{"compound": "a single Mo adatom on Cu(100) with Pd in a quarter of its top layer", "method": "DFT (PBEsol)", "remark": "the same calculation in r2SCAN+rVV10 missed its lab check on metal adatoms; the added element's arrangement is assumed", "adatom binding energy relative to the free atom (negative = bound) [eV]": -3.282}
{"compound": "a single Mo adatom on Ru(0001) under 1.5% of biaxial compression", "method": "DFT (PBEsol)", "remark": "the same calculation in r2SCAN+rVV10 missed its lab check on metal adatoms", "adatom binding energy relative to the free atom (negative = bound) [eV]": -5.995}